r2SCAN+rVV10 shifted to the HSE06 gap gives Cs2TeS2 (Cmc2_1, orthorhombic) a refractive index at 589 nm (along a) of 2.74, a refractive index at 589 nm (along b) of 2.07 and a refractive index at 589 nm (along c) of 2.66.
r2SCAN shifted to the HSE06 gap gives Sr2Pb(OH)8 (P2_1/c, monoclinic) a refractive index at 589 nm (along b) of 1.73, a refractive index at 589 nm (at 10° from a) of 1.74 and a refractive index at 589 nm (at 33° from c) of 1.75.